formula & space group & case & method & remark & total magnetic moment per atom [μ_B/atom] \\
\hline
NiIrMnV & Pmmm, #47 & uniaxially strained by +2% along [100] & GGA-PBEsol & doubtful & 0.3 \\